Computed values

1. CaHfO$_{2}$F$_{2}$ in No. 160, -1.6% uniaxial strain along [11-20]: LDA calculated bandgap energy 5.5 eV
2. α-GeTe in R3m, +2% biaxial strain in the (0001) plane: HSE03 calculated bandgap energy 0.6 eV; vs experiment: unstrained GeTe (R3m): optical gap = 0.8 eV (crystalline, approximate absorption edge, probably Burstein-shifted above the true gap)